Simulation summary

[r2SCAN] NbV₃Si₃Ge (Pm, no. 6), keeping the NbTi₃Si₃Ge lattice: density of electronic states g(E) within roughly 0.2 eV on either side of the Fermi level = 0.690 states/eV per atom
[SevenNet-0 (machine-learned potential)] RbLiSO (P3m1): lowest ω_opt(Γ) (< 0 if imaginary) = 28.35 cm^-1
[WC] intermetallic Sc₂V₂PtCu (P4/mmm, no. 123), P = 8 GPa: density of electronic states g(E) within roughly 0.2 eV on either side of the Fermi level = 0.884 states/eV per atom
[PBE+U] strontium magnesium chromium oxide (Sr₃MgCrO₆) (C2/c, no. 15): E_form = -2.88 eV per atom
[r2SCAN] TaSiC2 (P3m1): stiffness matrix element C33 = 426.6 GPa, stiffness matrix element C44 = 60.30 GPa, polycrystalline Poisson's ratio ν (Hill average) = 0.296, vL (polycrystal) = 6.647 km/s, transverse elastic wave velocity in the polycrystal = 3.577 km/s, elastic-constant Debye temperature TD = 516.4 K
[PW91] KBa4Sb3O (I4/mcm), +1% uniaxial strain along [001]: theoretical smallest direct gap = 1.141 eV
[SCAN] calcium vanadium sulfide (CaVS₃) (P4mm, no. 99), moments aligned ferromagnetically (remark: doubtful: it includes the strain energy of another functional's geometry): E_form = -1.34 eV per atom
[Stillinger-Weber (force field)] CdZnS2 (P63mc), -2% biaxial strain in the (10-10) plane: E_strain = 8.676 meV/atom, average in-plane stress (tensile positive) = -3.207 GPa
[GW (G0W0@PBE)] Na₂TiCl₆ (sodium hexachlorotitanate(IV)) (Fm-3m, no. 225): theoretical smallest direct gap = 4.484 eV
[LDA] CdI2-type stannic selenide, ε_biax = +1.5% in the (0001) plane (remark: doubtful: the gap is so narrow that the bands may be crossed or inverted): theoretical smallest direct gap = 0.231 eV [experiment: unstrained SnSe2 (CdI2 type (C6), P-3m1): smallest direct gap 1.62 eV (direct transition, optical absorption)]
[PBE+D3(BJ)] ordered AlSe₀.₅S₀.₅ (R3m, no. 160) (remark: without LO-TO splitting): maximum zone-center phonon frequency (no LO-TO splitting) = 478 cm^-1
[PBEsol] ordered MnS₀.₅Te₀.₅ (P3m1, no. 156) (remark: not the ground state; without LO-TO splitting): maximum zone-center phonon frequency (no LO-TO splitting) = 294 cm^-1
[PBE] barium tin titanium oxide (Ba₃SnTi₂O₉) (P4/mmm, no. 123), uniaxial strain ε = -0.8% along [001] (remark: doubtful): reciprocal of the direction-averaged inverse hole effective mass = 1.191 m_e
[SevenNet-l3i5+D3(BJ) (machine-learned potential)] yttrium aluminum nitride (YAlN₂) (P-6m2, no. 187): E_form = -1.14 eV per atom
[LDA] vanadium molybdenum phosphide (VMo₃P₄) (Pmm2, no. 25): density of electronic states g(E) within roughly 0.2 eV on either side of the Fermi level = 0.555 states/eV per atom
[PBEsol] Ga₂S₂Te (I4₁md, no. 109), ε_biax = +1.2% in the (001) plane (remark: doubtful): reciprocal of the direction-averaged inverse hole effective mass = 0.515 m_e